r2SCAN+U run on Co1 Cu2 O4 (space group Fd-3m, no. 227) finished: phonon mean free path at 50% cumulative lattice thermal conductivity at 300 K (BTE, r2SCAN+U) = 201.7 nm, Γ_4ph/Γ_total of heat-carrying phonons at 300 K (r2SCAN+U, BTE) = 3.8 %, fraction of bulk lattice thermal conductivity retained at a grain size of 50 nm (300 K, r2SCAN+U) = 29.1 %
r2SCAN, with independent particles run on Sc2CuSi3 (space group Fmmm) finished: thin-film extinction coefficient (k) at λ = 193 nm = 2.60, real part of the film's complex refractive index at 193 nm = 1.57
r2SCAN+rVV10 run on defect chalcopyrite mercury gallium selenide finished: magnetic moment per atom = 0.0 Bohr magnetons per atom
Eliashberg theory (on r2SCAN's linear response, with PBEsol's spin-orbit correction) run on ScTaB4 (space group Immm) finished: Sommerfeld coefficient γ (r2SCAN, SOC-corrected where applicable) = 1.94 mJ/(mol K²), anisotropic Eliashberg Tc with the r2SCAN functional (incl. SOC correction, if any) = 0.0 K, λe-ph = 0.17, r2SCAN superconducting transition temperature from isotropic Eliashberg theory including any spin-orbit correction = 0.0 K, λ⟨ω²⟩ (r2SCAN, with any SOC correction) = 550 meV², logarithmically averaged phonon energy ħω_log = 39.7 meV
r2SCAN run on Na3CrF6 (space group P21/c), (100) surface finished: VBM depth below vacuum = 4.9 eV
vdW-DF3-opt2 run on Bi2 Pb3 Se6 (space group R-3m, no. 166) finished: crystallographic density Dx = 7.89 g/cc, ΔE vs. competing phases = 3 meV/atom
r2SCAN+U run on Ce3 O6 V1 (space group R-3, no. 148) finished: bulk modulus B0 = 117 GPa
PBEsol run on In1 N2 Ti1 (space group R-3m, no. 166) finished: magnetic moment per atom = 0.0 Bohr magnetons per atom
r2SCAN+rVV10 run on Si1 Sr2 Zn3 (space group Fmmm, no. 69) finished: magnetic moment per atom = 0.0 Bohr magnetons per atom
HSE06 run on Ba2 Br1 Cu1 O2 (space group R-3m, no. 166) finished: magnetic moment per atom = 0.0 Bohr magnetons per atom
PBEsol, with the gap widened to HSE06's run on defect chalcopyrite zinc aluminum telluride, carriers: holes finished: ion-clamped dielectric constant (Eg increased to the HSE06 value) = 7.1, ε_static (Eg widened to the HSE06 value) = 9.6
r2SCAN run on half-Heusler TiPdSn (space group F-43m) finished: magnetic moment per atom = 0.0 Bohr magnetons per atom
r2SCAN+U run on Ge5 K2 Ni3 O14 (space group P-1, no. 2) (remark: without scattering by spins) finished: r2SCAN+U BTE mean phonon thermal conductivity at 300 K neglecting phonon-isotope scattering = 1.84 W m-1 K-1
PBEsol run on silver orthosilicate (space group P4_2/n, no. 86) finished: bulk modulus B0 = 76 GPa
Boltzmann equation in the hybrid HSE06 run on Cd1 Ni2 O4 (space group I4_1/amd, no. 141) finished: relative weight of the Wigner coherence term in κ_lat at 300 K (BTE with the HSE06 hybrid functional) = 5.00 %, average phonon broadening relative to mode frequency at 300 K from the BTE with the HSE06 hybrid functional = 1.60 %
r2SCAN run on Ge3 Y4 (space group I-43d, no. 220) finished: light transmittance τv of a layer of thickness 200 nm under daylight illumination = 0.00 %, Q_LSP (−ε′/ε″) at 555 nm = 0.00, R(555 nm) = 47 %, polarization contrast in reflectance at 555 nm = 0 points